HSE06 predicts that a 2D sheet of AuCl (aurous chloride) (biaxially strained in plane by +1%) has a calculated smallest direct gap of 3.494 eV.
PBEsol gives GaSbO$_4$ (gallium antimonate) [P3$_1$21, No. 152] a calculated smallest direct gap of 2.187 eV.